Task: estimate the mBEEF result for Al3NiTa2 [No. 166].
Answer: volume 14.3 Å³ per atom

Q: What does DFT (PBEsol) give for barium cyanamide (BaCN2) [No. 166]?
A: The volume is 19.9 Å³ per atom.

Task: estimate the DFT (PBEsol) result for AgCdY2 [No. 123] (biaxial ε∥ = -2.4%, (001) plane) (remark: doubtful: differences from other cells or methods may come from unequal k-meshes, smearings or other settings; without LO-TO splitting).
Answer: top optical phonon 145 cm⁻¹

Task: estimate the r2SCAN meta-GGA result for AgAsGa2S2 [No. 119] (at 1 gigapascals).
Answer: volume 21.7 Å³ per atom

Task: estimate the MS-B86bl result for SSc2Sn [No. 166].
Answer: density of states within about 0.2 eV of the Fermi level 0.642 states/eV per atom and mean Fermi velocity 3.786 10⁵ m/s

Task: estimate the HSE06+D3(BJ) result for In5N4 [No. 166].
Answer: calculated band gap 0.00 eV

Task: estimate the DFT-LDA result for MgZn3Se3Te [R3m].
Answer: mean electron mass 0.10 electron masses

Task: estimate the r2SCAN+rVV10 result for Ge4Ni2Pd [No. 166].
Answer: volume 15.0 Å³ per atom